{"compound": "bond cleavage in SiH2Cl2* giving SiHCl2* + H* on Si-terminated C54-TiSi2(111) after preadsorption of 8.8 Br atoms nm⁻²", "system": "1.36 nm² cell", "method": "harmonic transition-state theory on r2SCAN+rVV10//rev-vdW-DF2", "remark": "the same calculation in rev-vdW-DF2 missed its lab check on clean surfaces' barriers; the surface itself rearranges; the layer rearranges into a higher form than its reference, and a lower one may exist; an adsorbed state may be short-lived; the layer has a lower arrangement that the search missed; counts from the reactant's rearranged layer; the top may be too high, as its layer is in a higher form than the reactant's; the search may have missed a lower arrangement of the layer; may include a further rebuilding of the surface; the layer is metastable", "log₁₀(k_−1/s⁻¹), reverse step, per site with θ = 1 for each reacting adsorbate, T = 300 °C": 0.1}